First-principles data

DFT (r2SCAN) run on chlorinated monoclinic HfO2(-111) with 2.3 terminal Cl per nm² and 6.9 bridging Cl per nm², recoil ejection of HfCl3 from the surface, kick along the outward normal to the group HfCl3 as a whole with ligands that it shared with its neighbours, which has 4 Hf-O and 5 Cl-Hf bonds to the surface and whose Hf lies 2.16 Å below the highest atom, 1.31 nm² cell at 0 K finished: mean Bader charge ⟨q_O⟩ of its bonding partners before the recoil = -1.27 e